Computed values

DFT-r2SCAN predicts that MnRh2Al3 (P4/mmm) (-0.75% biaxial strain in the (001) plane) has a lowest optical phonon at the zone centre (negative if imaginary) of 119.6 cm⁻¹. DFT-HSE06 predicts that HgCd2Mg2Te5 (R3m) has a lowest optical phonon at the zone centre (negative if imaginary) of 19.91 cm⁻¹. HISS gives VMgO3 (Cmcm) (-3% strain applied along the [001] axis) a lowest optical phonon at the zone centre (negative if imaginary) of 106.2 cm⁻¹. DFT-HSE06 predicts that ZrPtRuZn (F-43m) has a lowest optical phonon at the zone centre (negative if imaginary) of 162.0 cm⁻¹.